Calculated properties

PdAl in P2_13, #198, Co on the Al site (Co_Al), 1 out of 16; DFT (PBEsol); density of electronic states g(E) within roughly 0.4 eV on either side of the Fermi level: 0.392 states/eV per atom; DOS spin polarization near EF: -17.56 %; total magnetic moment per cell: 2.451 μB; highest spin magnetic moment among all atomic sites: 1.859 μB
ordered Zr0.5Ti0.5Se1.5Te0.5 in P3m1, #156, neutral antisite Te on the Ti sublattice (Te_Ti), supercell size: 54 atoms; r2SCAN+D3(BJ); density of electronic states g(E) within roughly 0.4 eV on either side of the Fermi level: 0.248 states/eV per atom
ordered Ga0.5Al1.5NAs in Cmm2, #35; AM05; density of electronic states g(E) within roughly 0.4 eV on either side of the Fermi level: 0.169 states/eV per atom
Ti2Nb3CN4 in P-6m2, #187, neutral antisite N on the C sublattice (N_C), supercell size: 40 atoms; DFT (PBEsol); density of electronic states g(E) within roughly 0.4 eV on either side of the Fermi level: 0.488 states/eV per atom
normal spinel NiAl2O4, Zn on the Al site (Zn_Al), 1 out of 16; DFT (PBEsol); density of electronic states g(E) within roughly 0.4 eV on either side of the Fermi level: 0.396 states/eV per atom; DOS spin polarization near EF: -99.81 %; total magnetic moment per cell: 17 μB; highest spin magnetic moment among all atomic sites: 1.572 μB
BaPt4Si4 in I4/m, Sr substituting for Ba, 1 in 4; r2SCAN+SOC; density of electronic states g(E) within roughly 0.4 eV on either side of the Fermi level: 0.257 states/eV per atom
Ta5NbMo6 in Immm, neutral Nb-on-Ta antisite (site 2 of 3), 24-atom cell; DFT (PBEsol); density of electronic states g(E) within roughly 0.4 eV on either side of the Fermi level: 0.716 states/eV per atom
LiRuO3 in R-3c, #167, Na on the Li site (Na_Li), 1 out of 8; r2SCAN+SOC (remark: doubtful: a missing or small moment may come from starting with too little spin, or none); density of electronic states g(E) within roughly 0.4 eV on either side of the Fermi level: 0.609 states/eV per atom